Simulation summary

[r2SCAN+rVV10] amorphous aluminum hafnium tantalum oxide (Hf/(Al+Hf+Ta) = 0.16, Ta/(Al+Hf+Ta) = 0.06) (remark: a learned potential made the glass): optical relative permittivity ε_opt = 3.27, static relative permittivity = 11.6
[r2SCAN+rVV10] a-SiON (34.7 at.% Si, 56.8 at.% O and 8.5 at.% N) (remark: a learned potential made the glass): optical relative permittivity ε_opt = 2.37, static relative permittivity = 4.31
[r2SCAN+rVV10] amorphous zinc tin aluminum oxide (Sn/(Zn+Sn+Al) = 0.24, Al/(Zn+Sn+Al) = 0.07) (remark: a learned potential made the glass): optical relative permittivity ε_opt = 4.12, static relative permittivity = 13.7
[r2SCAN+rVV10] amorphous Sn55Si28In17 oxide (remark: a learned potential made the glass): optical relative permittivity ε_opt = 3.64, static relative permittivity = 12.4
[r2SCAN+rVV10] amorphous Zr64Ti8Nb6Te22 oxide (remark: a learned potential made the glass): optical relative permittivity ε_opt = 4.73, static relative permittivity = 21.8
[r2SCAN+rVV10] a-IGZO (Zn:In:Ga = 67:20:13) (remark: a learned potential made the glass): optical relative permittivity ε_opt = 4.25, static relative permittivity = 12.9
[r2SCAN+rVV10] a-B0.6N0.4:H (5 at.% H, 3.420 g/cc) (remark: a learned potential made the glass; the glass is under strong stress): optical relative permittivity ε_opt = 6.80, static relative permittivity = 10.7
[r2SCAN+rVV10] amorphous Si69P21Al10 oxide (remark: a learned potential made the glass): optical relative permittivity ε_opt = 2.20, static relative permittivity = 4.24
[r2SCAN+rVV10] amorphous Si48Se52 (remark: a learned potential made the glass): optical relative permittivity ε_opt = 6.18, static relative permittivity = 7.93
[r2SCAN+rVV10] a-ZrHfON (21.2 at.% Zr, 15.3 at.% Hf, 44.4 at.% O and 19 at.% N) (remark: a learned potential made the glass): optical relative permittivity ε_opt = 5.69, static relative permittivity = 26.0
[r2SCAN+rVV10] amorphous silicon barium germanium boron oxide (Ba/(Si+Ba+Ge+B) = 0.31, Ge/(Si+Ba+Ge+B) = 0.11, B/(Si+Ba+Ge+B) = 0.07) (remark: a learned potential made the glass): optical relative permittivity ε_opt = 2.63, static relative permittivity = 7.91
[r2SCAN+rVV10] amorphous silicon boron oxide (B/(Si+B) = 0.2) (remark: a learned potential made the glass; the cells have voids): optical relative permittivity ε_opt = 2.16, static relative permittivity = 3.77